DFT results

We ran HSE on AlBiO5Si (space group P21/c) and found that its computed least direct gap is 5.38 eV and its computed band gap with spin-orbit coupling is 4.67 eV.

We ran HSE on Al2C2OSr2 (space group R-3m) and found that its computed least direct gap is 2.21 eV.